With PET-OMat-S (machine-learned potential), we obtain for RbCdP (space group P-6m2, hexagonal) (remark: without LO-TO splitting) a highest zone-center phonon of 253 cm-1.
With SOGGA, we obtain for MoAl4 (space group I4/m) a lowest optical phonon at the zone centre (negative if imaginary) of 204.8 cm⁻¹.
With PET-OMat-S (machine-learned potential), we obtain for Mg2ScZrAu2Ag2 (space group P-4m2, tetragonal) a volume of 19 Å³/atom.
Calculations on Au3Co2NiO6 (space group C2/m, monoclinic) with HISS (remark: not the ground state) yield a magnetic moment of 0.1 μB/atom.
With r2SCAN, we obtain for SrTi2Pt2 (space group I4/mmm, tetragonal) a formation energy of -0.8 eV/atom.
With EAM (force field), we obtain for Pt2Cu (space group I4/mmm, tetragonal) (remark: without LO-TO splitting) a highest zone-center phonon of 215 cm-1.
With PBEsol+U+D4, we obtain for CaCu2SiSe4 (space group I-42m) (remark: without LO-TO splitting) a highest zone-center phonon of 419 cm-1.
With PBEsol, we obtain for Hf3NbCN2 (space group I4mm, tetragonal) (remark: without LO-TO splitting) a highest zone-center phonon of 669 cm-1.